Simulation summary

crystal	symmetry	system	functional	surface energy per unit area [J/m^2]
(112̄0) K₄ZnP₂ surface	R3̄m	d_slab = 14.2 Å	DFT (PBE)	0.30